Simulation summary

At the r2SCAN level, Ca4PrO(BO3)3 (Cm) shows a mean Bader basin volume (Ca) of 11.9 Å³, a mean Bader basin volume (Pr) of 17.4 Å³, a mean Bader basin volume (B) of 1.6 Å³ and a mean Bader basin volume (O) of 16.1 Å³. At the r2SCAN level, intermetallic Hf₂Zr₂Ti₃ (C2/m, no. 12) shows a mean Bader basin volume (Hf) of 22.4 Å³, a mean Bader basin volume (Zr) of 23.7 Å³ and a mean Bader basin volume (Ti) of 16.8 Å³. At the r2SCAN level, LiVS2 (P-3m1) shows a mean Bader basin volume (Li) of 3.5 Å³, a mean Bader basin volume (V) of 9.5 Å³ and a mean Bader basin volume (S) of 25.0 Å³. At the r²SCAN+U+rVV10 level, Rb3NaCo2Cl8 (P-3m1) shows a mean Bader basin volume (Rb) of 29.4 Å³, a mean Bader basin volume (Na) of 8.4 Å³, a mean Bader basin volume (Co) of 12.7 Å³ and a mean Bader basin volume (Cl) of 34.8 Å³. At the r²SCAN+rVV10 level, ordered Ba₀.₅Ca₀.₅Te (I4₁/amd, no. 141) shows a mean Bader basin volume (Ba) of 28.2 Å³, a mean Bader basin volume (Ca) of 16.1 Å³ and a mean Bader basin volume (Te) of 53.6 Å³. At the r2SCAN level, intermetallic RhCuAg (P4/nmm, no. 129) shows a mean Bader basin volume (Rh) of 14.6 Å³, a mean Bader basin volume (Cu) of 11.7 Å³ and a mean Bader basin volume (Ag) of 16.3 Å³. At the r2SCAN level, Sr3Ga2N4 (C2/c) shows a mean Bader basin volume (Sr) of 17.1 Å³, a mean Bader basin volume (Ga) of 10.2 Å³ and a mean Bader basin volume (N) of 17.3 Å³. According to r2SCAN, dihafnium nitride (Hf₂N) (P4₂/mnm, no. 136) has a mean Bader basin volume (Hf) of 17.2 Å³ and a mean Bader basin volume (N) of 11.7 Å³. According to r²SCAN+U, CaMn(PO₄)₂ (C2/m, no. 12) has a mean Bader basin volume (Ca) of 12.5 Å³, a mean Bader basin volume (Mn) of 6.5 Å³, a mean Bader basin volume (P) of 2.8 Å³ and a mean Bader basin volume (O) of 14.2 Å³. According to r2SCAN, Sr₆GeO₈ (Fm3̄m, no. 225) has a mean Bader basin volume (Sr) of 17.5 Å³, a mean Bader basin volume (Ge) of 7.1 Å³ and a mean Bader basin volume (O) of 16.9 Å³. At the r2SCAN level, ordered Hf₀.₇₅Ti₀.₂₅Cr₂ (P3m1, no. 156) shows a mean Bader basin volume (Hf) of 14.4 Å³, a mean Bader basin volume (Ti) of 10.9 Å³ and a mean Bader basin volume (Cr) of 15.1 Å³. According to r²SCAN+rVV10, the cesium magnesium scandium telluride CsMgScTe₃ (Cmcm, no. 63) has a mean Bader basin volume (Cs) of 39.3 Å³, a mean Bader basin volume (Mg) of 6.8 Å³, a mean Bader basin volume (Sc) of 12.3 Å³ and a mean Bader basin volume (Te) of 50.4 Å³.